compound  system  method  shortest bond length from Zn to the ligand's carboxyl O [Å]  longest bond length from Zn to the ligand's carboxyl O [Å]  shortest bond length from Zn to the ligand's amine N [Å]  longest bond length from Zn to the ligand's amine N [Å]  bond length from Zn to hydroxide [Å]
aqueous [Zn(C10H12N2O8)(OH)]³⁻  distorted octahedral, singlet, ligand bound by 2 amine N and 3 carboxyl O; ligand, in any protonation state: ethylenediaminetetraacetate  B3LYP-D4/C-PCM with no outer waters  2.131  2.185  2.251  2.313  1.980